{"compound": "Pt2Al", "system": "(100) film, about 11 Å thick", "method": "HLE17", "electronic DOS in a window of about ±0.2 eV centered on the Fermi energy [states/eV per atom]": 0.353}
{"compound": "Cd4SeSTe2", "space_group": "I-4", "method": "HSE06", "bulk modulus [GPa]": 47}
{"compound": "Ta2Ir2Au", "space_group": "P4/mbm", "system": "Ti substituting for Ta, 12.5% Ti", "method": "optB88-vdW", "electronic DOS in a window of about ±0.4 eV centered on the Fermi energy [states/eV per atom]": 0.610}
{"compound": "Al₅N₄P", "space_group": "I4̄m2", "system": "neutral Al-site vacancy (V_Al) (site 3 of 3), cell size N_atoms = 50", "method": "rMS-RPBEl", "electronic DOS in a window of about ±0.4 eV centered on the Fermi energy [states/eV per atom]": 0.150}
{"compound": "CsRbHgSn", "space_group": "Amm2", "system": "neutral Hg-site vacancy (V_Hg), cell size N_atoms = 32", "method": "r2SCAN+D3(BJ)", "remark": "doubtful", "total spin moment per cell [μ_B]": 0.443, "maximum site-projected spin moment [μ_B]": 0.060}
{"compound": "KRhSe2", "space_group": "P-3m1", "system": "(10-10) surface, 9.9 Å film", "method": "WC", "CBM depth below vacuum [eV]": 3.6}
{"compound": "PtAl₄Ge(101) surface", "space_group": "P4/mmm", "system": "thickness t = 10.3 Å", "method": "PBEsol", "electronic DOS in a window of about ±0.2 eV centered on the Fermi energy [states/eV per atom]": 0.215}
{"compound": "Zr3PdAu2Zn3", "space_group": "P-62m", "method": "MACE-MPA-0 (machine-learned potential)", "bulk modulus [GPa]": 117}
{"compound": "Sr2PdNi3Sn4", "space_group": "P-4m2", "method": "r²SCAN", "lattice constant a [Å]": 4.553, "unit-cell parameter c [Å]": 10.28}
{"compound": "LaCr₂P₂(101) surface", "space_group": "I4/mmm", "system": "thickness t = 3.6 Å", "method": "r²SCAN", "remark": "doubtful", "work function Φ [eV]": 4.0}
{"compound": "ZrTiSi₂Se₂", "space_group": "P4mm", "method": "PBEsol+DMFT", "largest persistent d-electron local moment in the paramagnet [μ_B]": 0.000, "maximum instantaneous local moment of a d shell [μ_B]": 1.569}
{"compound": "SrSi₇P₁₀", "space_group": "P1", "method": "PBEsol", "heat of formation [eV per atom]": -0.3}